DFT results

## B3 aluminum arsenide, interstitial Fe atom, neutral defect with 2 unpaired electrons
PBEsol (partly with r²SCAN force constants) + T-matrix results
remark: not checked against measurements; leaves out scattering by the defect's spin or reorientation
frequency of resonant phonon scattering: 4.1 THz

## Cu2O(100) with 5.6 bridging OH per nm² (a model of copper's native oxide), reaction RuCp2 → C10H9Ru* + H* (by C-H scission; RuCp2 = bis(cyclopentadienyl)ruthenium), 1.43 nm² cell
rev-vdW-DF2//r²SCAN+rVV10 results
remark: not checked against measurements
adsorbed-product state energy with respect to the isolated reactants (with annealing of the surface): -0.68 eV

## beta-silicon nitride, O-for-N substitution, 3-coordinate N site, mean N–Si bond length 1.74 Å, spin-only moments 1 μB (charge -2) and 0 μB (charge -3), charge -3 in a higher-lying local minimum
DFT-r2SCAN results
remark: it has rearranged away from the named sites; one charge is never the lowest (negative U)
configuration coordinate displacement ΔQ for the -2/-3 transition: 1.85 amu^½ Å
ΔR_max between charge states -2 and -3: 0.18 angstrom

## rutile tin dioxide in P4_2/mnm, no. 136, Cu hopping between interstitial positions, path: the lowest for long-range travel along one line, charge +1
DFT-r2SCAN results
remark: not checked against measurements
migration barrier at a hydrostatic volumetric strain of -1.5%: 0.036 eV
migration barrier at a hydrostatic volumetric strain of +1.5%: 0.091 eV
Em at -2% biaxial (001) in-plane strain: 0.015 eV
Em at +2% biaxial (001) in-plane strain: 0.121 eV
lowest migration barrier over all orientations with uniaxial stress along [100] giving -1% strain: 0.060 eV
lowest migration barrier over all orientations with uniaxial stress along [100] giving +1% strain: 0.071 eV

## perovskite GdScO3, (001) film at +1% biaxial strain, space group P21/m, pseudocubic axes a ≤ b
r²SCAN+rVV10 results
remark: this method missed its lab check; r2SCAN+rVV10 missed a lab check of how strain shifts anatase's soft mode
frequency of the soft mode polarized along a: 170 cm^-1
soft TO mode frequency for E ∥ b: 126 cm^-1
frequency of the soft mode polarized along c: 170 cm^-1
relative contribution of the soft mode to the lattice dielectric constant along a: 0.29
soft-mode fraction of the ionic dielectric constant along b: 0.58
c-axis soft-mode contribution normalized to the c-axis ionic dielectric constant: 0.24

## non-crystalline SiBCN with 8 atom % H (represented by Si28B24N54C8H10), reaction B-N + HF → B-F + H-N of one molecule with one B-N bond, single typical site: bond length 1.43 Å, B under attack with 3 N neighbors, departing N with 3 B neighbors and angles to the bond of 111° and 123°
PBE0-D3(BJ) on r²SCAN+rVV10 geometries results
remark: the glass is a bond-switching model; this glass's gap and easiest reactions may be those of defects; the attacked bond doesn't fully break
theoretical zone-centre energy gap of the cell at the reaction's saddle point: 4.11 eV
theoretical cell bandgap at the Γ point after the reaction: 4.11 eV

## gas-phase dissociative ionization e⁻ + InMe(nPr) → InMe + nPr⁺ (rearranged) + 2 e⁻
CCSD(T)//ωB97X-D3(BJ) results
remark: not checked against measurements
thermochemical threshold at 0 K: 8.18 eV

## InGaZnO4 in the amorphous phase, In atom (bonded to 6 O; 3.98 Å from the defect) at an O vacancy (charge 0; the missing O was bonded to 2 In, 1 Ga and 1 Zn; nearest metals In at 2.0 Å, In at 2.1 Å, Ga at 2.4 Å, Zn at 2.4 Å and In at 3.2 Å)
LAK on r²SCAN geometries results
remark: such values missed their lab check, which had only other elements; a learned potential made the glass
¹¹⁵In nuclear quadrupole coupling constant (C_Q): 248 MHz